Calculated properties

hydroxylated monoclinic ZrO2(001), with 7.5 bridging OH per nm², band of the antisymmetric Si-C stretch of CH3 bonded to Si (mixed with the rock of CH3 bonded to Si; one mode per cell) at the reacting site after the step O-H* + SiMe3(NMe2) → O-SiMe3* + HNMe2, 1.1 nm² cell by rev-vdW-DF2 (remark: such values missed their lab check in r2SCAN+rVV10; the product may have lower forms) -> harmonic frequency 668 cm^-1
gaseous Mo(vtms)(CO)5⁻, in loosely held pieces, anion of: pentacarbonyl(vinyltrimethylsilane)molybdenum by ωB97M-V//ωB97X-D3(BJ) -> spin multiplicity of the ground state 2
adsorbate-free W(110), surface W atom (bonded to H and 10 W; level with the adsorbate-free surface's top heavy atom; one of 2 alike) beside the adsorbed product of the step H2O → OH* + H* (H2O dissociates at a bond to H), adsorption density 0.88 nm⁻² by r²SCAN+rVV10 (remark: the product may have lower forms) -> r(W-H) 1.92 Å, W-W bond length (min) 2.67 Å, longest W–W bond 3.17 Å
BH$_{3}$ adsorbed on Ru(0001) with an Cl precoverage of 6.9 nm⁻², A = 1.02 nm² by rev-vdW-DF2 (remark: this method missed its lab check on clean surfaces) -> ΔE$_{ads}$ (negative for stable adsorption) -1.58 eV, E$_{ads}$ − E$_{ads}$(clean surface), positive if weaker 1.42 eV
Si dangling bond with three N back-bonds where P replaces the Si, near the Si$_{3}$N$_{4}$/Al$_{0.25}$Ga$_{0.75}$N interface on the polar faces, N-face (000-1) Al$_{0.25}$Ga$_{0.75}$N/a-Si$_{3}$N$_{4}$ interface 2, 1.0 Å into the Si$_{3}$N$_{4}$ by HISS (remark: one site in one model; not checked against measurements) -> passivation reaction energy (negative if exothermic) exchanging atoms with black P and Si (Fermi level at mid-gap of Al0.25Ga0.75N) 2.13 eV
regular Hf-O bond near the interface of orthorhombic HfO$_{2}$(100) on amorphous SiO$_{2}$, 0.6 Å into the orthorhombic HfO2 from interface 1, total charge 0, reaction: Hf-O + H2O → Hf-OH + H-O by HSE06 (remark: one path at one site in one model; a route with other bond changes is lower; not checked against measurements) -> energy at the top of the minimum-energy path relative to the unreacted neutral site and isolated H$_{2}$O 0.50 eV
an SnS-type monolayer of PbSnSeTe (Sn and Te above, Pb and Se below), uniform polarization reversal at fixed lattice, s is the path length over all atoms by r²SCAN+rVV10 (remark: not checked against measurements) -> E$_{rel}$ at s = 0.31 Å (reference: s = 0) 1.0 meV per 4-atom cell, E$_{rel}$ at s = 0.36 Å (reference: s = 0) 0.3 meV per 4-atom cell, E$_{rel}$ at s = 0.4 Å (reference: s = 0) 0.0 meV per 4-atom cell
reaction ScCp2Cl* → ScCp2* + Cl* on Al/Sc-terminated Al3Sc(111) precovered with 6.9 CH3 per nm², A = 2.03 nm² by RPBE//rev-vdW-DF2 (remark: the reactant is unbound in this method, so this means little) -> intrinsic activation energy of the surface step, from the adsorbed reactant 1.28 eV
Zr-doped GaAs (F-43m, 6.9×10²⁰ cm⁻³, 3.12% of Ga sites substituted), periodic neutral impurities, r2SCAN lattice of the undoped host, spin-orbit coupling neglected by TASK on r²SCAN geometries (remark: not checked against measurements) -> calculated majority-spin in-gap impurity band centroid above the valence band edge 1.42 eV, calculated E$_{min}$ − E$_{VBM}$ for the majority-spin impurity band in the gap 1.32 eV, calculated top of the spin-up (majority) in-gap impurity band, referenced to the valence band top 1.53 eV, occupation of the spin-up (majority) impurity band in the bandgap 50 %, fraction of the majority-spin in-gap impurity band localized on Zr 70 %, weight on the first coordination shell of Zr of the majority-spin impurity band (IB) within the bandgap 4 %
gaseous AlH2(NH2), name: amidodihydridoaluminium by binary-encounter-Bethe (BEB) theory on Hartree-Fock orbitals with an ωB97M-V threshold (remark: this method missed its lab check) -> maximum total electron-impact ionization cross section 6.47 Å²
CuAu-type In$_{0.5}$Ga$_{0.5}$As, Be$_\text{Ga}$, In and Ga in alternate (001) planes (the real alloy is mostly random), charge -1, D2d symmetry, local vibrational mode: the 2nd highest of 2 by PBEsol at r²SCAN's lattice -> vibrational wavenumber in the harmonic approximation using a cell with 64 sites and a single k point 432 cm^-1
HCOOH(ads) → COOH(ads) + H(ads) on Rh(111) with 1.3 nm⁻² of preadsorbed hexafluoroacetylacetonate, 1.57 nm² cell, hfac: hexafluoroacetylacetonate by optB88-vdW//rev-vdW-DF2 (remark: not checked against measurements) -> reaction energy with each species adsorbed separately -0.52 eV
H$_{2}$* + I* → HI* + H* on Mo(110) predosed to 6.2 I per nm², A = 1.12 nm² by RPBE//rev-vdW-DF2 (remark: not checked against measurements) -> reaction energy with each species adsorbed separately 1.04 eV
rutile TiO$_{2}$/ZrO$_{2}$ (101) superlattice, 2 cation layers alternating with 2, unstressed P21/c phase, parent rutile axes, single-domain state at 0 K, strain held fixed by PBEsol (remark: the same calculation in r2SCAN+rVV10 missed its lab check; undoped rutile TiO2 comes out much too soft) -> average static permittivity ⟨ε$_{s}$⟩ 70.5, zero-frequency relative permittivity along the layer normal 65.8, static dielectric constant along a 48.6, static κ along the b axis 95.9, ε$_{c}$(0) 67.0
substitutional As on the Si site near the Si$_{3}$N$_{4}$ surface covered with SiO$_{2}$, at a depth of 1.1 Å in amorphous SiO$_{2}$ from interface 2, with 1 N and 3 O nearest neighbors by HISS (remark: one site in one model; the same calculation in HSE06 missed its lab check) -> U_eff (q = 0) 0.15 eV
adsorbate-free Al(111), band of the antisymmetric Ru-Al stretch of Al bonded to eight Al and Ru (mixed with the motion of the slab's own bonds; one mode per cell) at the reacting site after the step RuCp2 → Ru(C5H5)* + C5H5*, simulation cell of 1.1 nm² by PBEsol (remark: such values missed their lab check in r2SCAN+rVV10; the product may have lower forms; less sure, as it couples to atoms that were held) -> harmonic frequency 388 cm^-1
SiC in P6$_{3}$mc, hexagonal, C_i at the C-core vacancy-type Frank partial dislocation, 4H polytype, b = 1/4[0001], ξ along ⟨11-20⟩, faulted (0001) plane, lowest-energy core among those searched, 12.3 Å line length per defect by HSE06 on r²SCAN geometries (remark: not checked against measurements) -> equilibrium charge state q at the dislocation core for E$_{F}$ = E$_{VBM}$ + E$_{g}$/2 0.00 e, most stable charge state in the bulk with the Fermi level at mid-gap 0.00 e, charge transition level ε(+2/+1) at the dislocation core, relative to the bulk VBM 0.90 eV, charge transition level ε(+1/0) at the dislocation core, relative to the bulk VBM 1.24 eV, +2/+1 charge-state transition energy in the bulk crystal, away from the dislocation, referenced to the bulk valence band edge 0.99 eV, +1/0 charge-state transition energy in the bulk crystal, away from the dislocation, referenced to the bulk valence band edge 1.52 eV
transition state for diffusion of O into the TiN(100) surface, O coverage 1.4 atoms/nm², between the most stable surface site and the most stable subsurface site up to 2.15 Å deep by rev-vdW-DF2 -> smaller of the two oxygen normal-mode frequencies transverse to the reaction path with the host immobilized 396 cm^-1, upper transverse-mode frequency of oxygen in the rigid-lattice approximation 542 cm^-1
a-InGaZnO (In:Ga:Zn = 3:1:1), O atom (bonded to 3 In and 1 Ga at 2.08 to 2.41 Å), pristine structure from quench run 7 by r²SCAN (remark: such values missed their lab check; a learned potential made the glass) -> ¹⁷O quadrupolar coupling constant C_Q 0.93 MHz, asymmetry η$_{Q}$ of the quadrupole coupling tensor 0.71
cubic Y2O3 in Ia-3, Al on Y's site next to a vacancy of O, charge -1, spin 1/2, on the Y site with 6 O at a mean 2.28 Å, about C1 symmetry, nucleus: O with 1 Al at 1.80 Å and 3 Y at 2.30 to 2.39 Å, 4.39 Å from the atom with the most spin by PBEsol on HSE06 geometries (remark: the sign means little, as η is near 1) -> ¹⁷O C$_{Q}$ -0.78 MHz
a-InGaZnO (In:Ga:Zn = 2:3:1), O atom (neighbours Ga at 1.88 Å (which has 4 O), Zn at 2.09 Å (4 O), In at 2.21 Å (5 O), Ga at 2.23 Å (5 O); 2.1 Å from the defect) at an O vacancy (charge +2; the missing O was bonded to 1 In and 2 Ga; nearest metals In at 2.0 Å, Ga at 2.3 Å, Ga at 2.5 Å, Ga at 3.5 Å and Ga at 3.7 Å) by r²SCAN ΔSCF (remark: not checked against measurements; a learned potential made the glass; includes a lasting rearrangement of the glass; without the cell's charged background, about 0.2 eV higher per unit of positive charge) -> ΔE$_{B}$(O 1s) with respect to the pristine-film O average 1.21 eV
Pb$_{2}$ZrTiO$_{6}$ in R3m, rhombohedral, Co$_\text{Ti}$ by DD-RSH-CAM (remark: not converged with the cell's size; less sure for a partly filled d or f shell; this method missed its lab check) -> charge-state transition level (4+/3+) referenced to the VBM 0.38 eV, charge-state transition level (4+/3+) under the CBM 4.03 eV
(101)-oriented alpha-cristobalite SiO$_{2}$ with a silanol number of 4.9 OH/nm2 (all single silanols), reaction O-H* + SiH3Me → O-SiH2Me* + H2 (first ligand exchange), simulation cell of area 1.63 nm² by transition-state theory on HSE06-D3(BJ)//r²SCAN+rVV10 with a CCSD(T) cluster correction (remark: r2SCAN+rVV10 missed its lab check on barriers) -> log10 surface reaction rate constant (s⁻¹, from the adsorbed state, 300 °C) -4.0, log10 surface reaction rate constant (s⁻¹, from the adsorbed state, 400 °C) -1.8
interstitial O atom in the vicinity of the a-HfO$_{2}$/a-In$_{2}$O$_{3}$ interface, 1.1 Å into the amorphous In2O3 from interface 2, bonded to 2 In + 1 O at charge +2, bonded to 1 Hf + 3 In at charge -2 by r²SCAN (remark: one site in one model; includes a wider rearrangement of the stack; the defect moves or rebonds away from this site; not converged with the cell's size; the same calculation in HSE06 missed its lab check) -> U_eff (q = -1) -0.70 eV
a-In-Zn-O (cation ratio In:Zn = 1:5), Zn atom (bonded to 4 O; 2.03 Å from the defect) at an O vacancy (charge +2; the missing O was bonded to 2 In and 2 Zn; nearest metals Zn at 2.0 Å, In at 2.4 Å, Zn at 2.6 Å, In at 2.9 Å and Zn at 3.3 Å) by r²SCAN (remark: not checked against measurements; a learned potential made the glass; without the cell's charged background, about 0.2 eV higher per unit of positive charge; with the core hole its sign may differ) -> initial-state Zn 1s core-level binding energy shift relative to the Zn average in the defect-free film 0.19 eV, defect-induced initial-state shift in the Zn 1s binding energy of the same atom 0.34 eV
Ti in P63/mmc, Pd migration by the interstitial mechanism by PBEsol on r²SCAN geometries (remark: the same calculation in r2SCAN missed its lab check; a lower path may be missing) -> highest saddle-point energy relative to the substitutional solute 2.46 eV
Pt_4/1T-PtSe$_{2}$ (monolayer), adsorption only, no surface reaction by PBEsol (remark: the same calculation in r2SCAN+rVV10 missed its lab check; rests on an intact structure that is metastable against reacting with the surface) -> energy of the non-flat (heaped or upright) geometry referenced to the flat-lying geometry -0.10 eV
Si(110):H (1 H per top Si), etch step (*Si)(*SiH)2Si• + SF4(g) → (*Si)(*SiH)2SiF + SF3(g) (the dangling bond taking F from SF4), in-plane cell area of 1.25 nm² by r²SCAN+rVV10 (remark: a structure isn't fully relaxed) -> post-reaction outward dipole of the simulation cell minus that of the pre-reaction surface (any gas-phase product excluded) -0.09 e Å
HfZrO4 in Pc, La on Hf's site next to Mg on Hf's site, polar orthorhombic phase, Hf and Zr in alternate (001) planes, charge 0, spin 1/2, about C1 symmetry, nucleus: Mg with 6 O at 2.00 to 2.27 Å, part of the defect, 3.09 Å from the atom with the most spin by HSE06 (remark: a lower, rearranged state exists; the isotropic part lacks core polarization) -> ²⁵Mg Fermi contact term a$_{iso}$ 0.29 MHz, anisotropic ²⁵Mg hyperfine coupling constant b (A∥ = a + 2b) -0.12 MHz
wurtzite GaN, B$_\text{Ga}$-Be$_\text{i}$, q = +1, S = 1/2, approximate Cs symmetry by DD-PBE0 on HSE06 geometries (remark: this charge is never the stable one) -> total spin population on the B atoms 0.49 electrons, total spin population on the Be atoms 0.02 electrons, total spin population on the Ga atoms 0.18 electrons, total spin population on the N atoms 0.30 electrons
5-coordinated surface site of ScF$_{3}$ (100), reaction Sc* + en(g) → Sc(en)* (en = ethylenediamine) at a top Sc atom (originally bonded to 5 F), cell area 1.62 nm² by HSE06-D3(BJ)//r²SCAN+rVV10 (remark: not checked against measurements; includes a rearrangement of the surface) -> ligand uptake energy (negative = exothermic) -2.45 eV
mono-H-terminated diamond(100)-(2×1) with one H per dimer atom, etch step (*C)2(*CH)CH + HCl(g) → (*C)(*CH)CHCl + *CH (HCl breaking the C-C back bond), in-plane cell area of 1.01 nm² by RPBE//r²SCAN+rVV10 (remark: r2SCAN+rVV10 missed its lab check on barriers) -> reaction barrier measured from the adsorbed initial state 4.20 eV, E$_{TS}$ (relative to separated reactants) 4.27 eV, ΔE‡_rev 0.24 eV, overall energy barrier (largest rise from any state to a later one) 4.27 eV